Sr₃Co₂O₆ (I4/mmm) by HSE06 -> calculated band gap E_g 0.0 eV
KGaSi (P6̄m2) by HSE06 -> calculated band gap E_g 0.5 eV
LaOs₂Al₂B (P4/mmm) by HSE06 -> calculated band gap E_g 0.0 eV
SrAl₂Te₂Se₂ (Pnc2) by PBE0 -> calculated band gap E_g 3.6 eV
ilmenite-type CaPbO3 (R-3) by PBE0 -> calculated band gap E_g 3.7 eV
Mo₂SSeTe₂ (P3m1) by PBEsol+DMFT -> calculated band gap E_g 0.0 eV
AuLi (P2₁3), in the AuZn lattice by r²SCAN -> calculated band gap E_g 0.0 eV
Na₂TeI₆ (P3̄1m) by vdW-DF3-opt1 -> calculated band gap E_g 1.7 eV
MoPt₂Ag (P4/mmm) by HISS+SOC -> calculated band gap E_g 0.0 eV
Ti₄AlSn (C2/m) by HSE12s -> calculated band gap E_g 0.0 eV
CaMg₂Ag₂ (I4/mmm), ε_biax = +1% in the (100) plane by HSE06 -> calculated band gap E_g 0.0 eV
V₂O₅ (P1̄), 6 GPa by HSE06 -> calculated band gap E_g 3.2 eV [lab value: V2O5 (Pmmn) at ambient pressure: band gap 2.3 eV]
Zr3SiSe (Cmcm) by HSE12 -> calculated band gap E_g 0.0 eV
HgMgSe₂ (Pmc2₁) by HSE06 -> calculated band gap E_g 1.6 eV
ReIr₃ (P6₃/mmc) by AM05 -> calculated band gap E_g 0.0 eV
ScGaAlN₃ (I4mm), ε_biax = +3% in the (110) plane by TASK -> calculated band gap E_g 1.7 eV